Ba3Pb2BiO9 in P-1; DFT (r2SCAN); DOS at EF with SOC: 0.07 per eV per atom
AgIrTe2 in R-3m; r2SCAN+rVV10; DOS at EF with SOC: 0.014 per eV per atom